DFT results

SCAN predicts that Ti$_4$C$_3$N [#166] (remark: doubtful: it includes the strain energy of another functional's geometry) has a heat of formation of -1.30 eV/atom.
PET-OMAD-S (machine-learned potential) gives ordered Hf$_{0.5}$Zr$_{0.5}$O$_2$ [#7] (+1.5% biaxial strain parallel to (100)) a cell volume per atom of 11.7 Å³ per atom.
DFT (PBEsol) gives Cs$_2$BiSbO$_4$ [#1] a ρ of 5.793 g/cc, a mean nearest-neighbor separation of 2.262 Å, a cell parameter a of 7.012 Å, a lattice parameter b of 9.526 Å and a c-axis length of 9.913 Å.
PBE+U gives Cs$_2$KMn$_3$F$_9$ [#160] a heat of formation of -2.98 eV/atom.